Sr₂BiNiO₆ in P2₁/c, No. 14 / hybrid DFT (HSE06) / calculated band gap: 0.7 eV
K₂CaCuBr₅ in Cmc2₁, No. 36 / r2SCAN+rVV10 shifted to the HSE06 gap / n_a(589 nm): 1.82 / refractive index along the b axis at 589 nm: 1.80 / refractive index n_c at 589 nm: 1.79